Computed values

wurtzite-stannite Cu2HgSiS4, P-for-Si substitution (PSi), in the growth that favours it most
functional: r²SCAN with HSE06 band edges
remark: further charges may be stable
defect formation enthalpy with the Fermi energy at midgap: 0.52 eV